{"compound": "CoIr2", "space_group": "#164", "method": "r2SCAN meta-GGA", "lattice parameter a [angstrom]": 2.674, "lattice constant c [angstrom]": 6.419, "crystal density [g cm⁻³]": 18.52, "mean nearest-neighbour (NN) spacing [angstrom]": 2.587, "Co–neighbour distance averaged over the 12 closest atoms [angstrom]": 2.631}
{"compound": "Cd5S2Se3", "space_group": "#160", "system": "-1% (0001) biaxial strain", "method": "HSE06 hybrid DFT", "lattice parameter a [angstrom]": 4.226, "lattice constant c [angstrom]": 52.81, "crystal density [g cm⁻³]": 5.264, "mean nearest-neighbour (NN) spacing [angstrom]": 2.590, "minimum first-shell coordination distance d_min of Cd [angstrom]": 2.544, "maximum first-shell bond length around cadmium [angstrom]": 2.657}
{"compound": "AlB3N4", "space_group": "#6", "method": "r²SCAN+rVV10", "lattice parameter a [angstrom]": 4.462, "lattice constant b [angstrom]": 2.623, "lattice constant c [angstrom]": 5.209, "crystal density [g cm⁻³]": 3.175, "mean nearest-neighbour (NN) spacing [angstrom]": 1.537, "β (conventional cell) [°]": 97.87}
{"compound": "MgZnSi2Sb3P", "space_group": "#1", "system": "-1.6% uniaxial strain parallel to [001]", "method": "HSE06 hybrid DFT", "lattice parameter a [angstrom]": 6.017, "lattice constant b [angstrom]": 6.109, "lattice constant c [angstrom]": 7.000, "crystal density [g cm⁻³]": 4.312, "mean nearest-neighbour (NN) spacing [angstrom]": 2.433, "minimum first-shell coordination distance d_min of Si [angstrom]": 2.265}
{"compound": "GeAs", "space_group": "I4mm", "method": "r2SCAN meta-GGA", "lattice parameter a [angstrom]": 3.698, "lattice constant c [angstrom]": 5.951, "crystal density [g cm⁻³]": 6.021, "mean nearest-neighbour (NN) spacing [angstrom]": 2.486, "As–neighbour distance averaged over the 5 closest atoms [angstrom]": 2.625, "observed": "a = 3.715, c = 5.832 Å (tetragonal high-pressure phase (distorted NaCl), quenched, X-ray precession photographs), density = 6.1 g/cm³ (tetragonal high-pressure phase (distorted NaCl), quenched, X-ray density)"}
{"compound": "Li2InAlSe4", "space_group": "#121", "method": "HSE06 hybrid DFT", "lattice parameter a [angstrom]": 5.687, "lattice constant c [angstrom]": 12.09, "crystal density [g cm⁻³]": 4.004, "mean nearest-neighbour (NN) spacing [angstrom]": 2.460, "Se–neighbour distance averaged over the 4 closest atoms [angstrom]": 2.518}
{"compound": "MgCdZn2O4", "space_group": "P3m1", "method": "r2SCAN meta-GGA", "lattice parameter a [angstrom]": 3.313, "lattice constant c [angstrom]": 10.80, "crystal density [g cm⁻³]": 5.360, "mean nearest-neighbour (NN) spacing [angstrom]": 1.988}
{"compound": "Cu3AsTe2Se2", "space_group": "#5", "method": "r2SCAN meta-GGA", "lattice parameter a [angstrom]": 12.79, "lattice constant b [angstrom]": 5.776, "lattice constant c [angstrom]": 5.778, "crystal density [g cm⁻³]": 5.904, "mean nearest-neighbour (NN) spacing [angstrom]": 2.437, "β (conventional cell) [°]": 116.5}
{"compound": "PtCuS2", "space_group": "#53", "method": "r2SCAN meta-GGA", "lattice parameter a [angstrom]": 6.089, "lattice constant b [angstrom]": 4.826, "lattice constant c [angstrom]": 4.974, "crystal density [g cm⁻³]": 7.333, "mean nearest-neighbour (NN) spacing [angstrom]": 2.300}
{"compound": "La4Sc", "space_group": "#166", "system": "at p = 2 GPa", "method": "r2SCAN meta-GGA", "lattice parameter a [angstrom]": 3.579, "lattice constant c [angstrom]": 43.23, "crystal density [g cm⁻³]": 6.237, "mean nearest-neighbour (NN) spacing [angstrom]": 3.458, "minimum first-shell coordination distance d_min of La [angstrom]": 3.377, "maximum first-shell bond length around lanthanum [angstrom]": 3.684}
{"compound": "1T-HfTe2", "space_group": "#164", "system": "at p = 1 GPa", "method": "r²SCAN+D3(BJ)", "lattice parameter a [angstrom]": 3.943, "lattice constant c [angstrom]": 6.617, "crystal density [g cm⁻³]": 8.083, "mean nearest-neighbour (NN) spacing [angstrom]": 2.870, "minimum first-shell coordination distance d_min of Hf [angstrom]": 2.870, "maximum first-shell bond length around hafnium [angstrom]": 2.870, "observed": "HfTe2 (CdI2 type, P-3m1) at ambient pressure: a = 3.951, c = 6.659 Å"}
{"compound": "MgZnO2", "space_group": "#129", "system": "at p = 1.5 GPa", "method": "r2SCAN meta-GGA", "lattice parameter a [angstrom]": 2.990, "lattice constant c [angstrom]": 8.453, "crystal density [g cm⁻³]": 5.346, "mean nearest-neighbour (NN) spacing [angstrom]": 2.095, "minimum first-shell coordination distance d_min of Zn [angstrom]": 2.115, "maximum first-shell bond length around zinc [angstrom]": 2.139}